Calculated properties

- BeCdSe2 in P-4m2, fixed BeZnSe2 cell: r2SCAN meta-GGA ⟨dNN⟩ 2.275 Å, ⟨dNN⟩ (Cd site, 4-fold coordination) 2.521 Å
- TaMoAuPt in Pmmm, on the lattice of TaMoRhPt: r2SCAN meta-GGA ⟨dNN⟩ 2.769 Å, ⟨dNN⟩ (Au site, 12-fold coordination) 2.787 Å